Computed values

We ran TASK on a Si dangling bond (backed by three N) with added Cl near the interface of SiO2 on Si3N4 (6.8 Å into the amorphous Si3N4 from interface 1) (remark: one site in one model; one charge is only metastable; the glass itself may hold the carrier; a lower structure may be missing; the passivant doesn't stay bonded at the defect; the defect moves or rebonds away from this site; the same calculation in HSE06 missed its lab check) and found that its Et − Ev (+2/0), a-Si3N4 is -0.06 eV.
We ran LAK + Boltzmann transport with a constant mean free path on beta-MoGe2 (after r2SCAN structural relaxation) (remark: the same calculation in r2SCAN missed its lab check; the mean Hall coefficient's sign depends on the scattering that is assumed) and found that its ordinary Hall coefficient R0 at 295 K in a weak field parallel to a (negative for electron-like carriers) is -20.9 ×10⁻¹⁰ m³/C, its RH (ordinary, B → 0, B ∥ c, T = 295 K, negative if electron-like) is 58.9 ×10⁻¹⁰ m³/C and its direction-averaged initial slope dρ_H/dB of the ordinary Hall resistivity at 295 K (negative if electron-like) is 5.73 ×10⁻¹⁰ m³/C.